Calculated properties

tetragonal Mg<sub>6</sub>N<sub>2</sub>PSb (P4/mmm) by PBE+D3 -> calculated max. energy gap near E<sub>F</sub> 1.131 eV, calculated energy gap between occupied and unoccupied states 1.131 eV
orthorhombic In<sub>6</sub>AlBN<sub>2</sub>P<sub>6</sub> (Imm2) by PBE (remark: doubtful) -> Debye temperature Θ<sub>D</sub> from the average sound velocity 354.0 K
AlBNP (P3m1) by HSE06@PBE -> calculated band-gap energy 2.12 eV
HgSe, (110) film, about 9 Å thick by HSE06 -> electron affinity (EA) 4.47 eV